First-principles data

r2SCAN-D4/SMD//B3LYP-D4 gives the Si–N scission of a water-solvated silicon nitride cluster (Si(NH₂)F₂-NHSiH₃) by H₃PO₄ in combination with the H₃O⁺ cation (reactants plus 3 explicit H2O, preformed etchant complex conc. 1 M, associative mechanism) (remark: this method missed its lab check; probably overstates the barrier, as another protonated group would leave first; ωB97M-V's Si-N barriers are far below those from measured etch rates) a Gibbs energy barrier at 25 °C (largest rise from the reactants or any minimum reached first) of 53.0 kJ/mol and a log10 of the Eyring rate per bond in s⁻¹ (25 °C, 1 mol/L of preassociated etchant) of 3.5.
DFT-LDA gives a bilayer of ZrSSe (Se-Zr-S from the bottom) on GaSe sliding from AbbA BcA to AbbA CaB stacking (stacking sequence read from the bottom up, capital letters denote anions, lattice-matched by strain) (remark: not checked against measurements) a lattice constant of 3.683 Å, a change in the electrostatic potential step (vacuum above minus below) of 160.7 mV, a switchable 2D polarization (half the magnitude of the change in the vertical dipole per area) of 0.711 pC/m, a sliding barrier (out of AbbA BcA stacking) of 26.86 meV per unit cell, a sliding barrier per area (out of AbbA BcA stacking) of 2.286 meV/Å² and a sliding barrier (out of AbbA CaB stacking) of 5.68 meV per unit cell.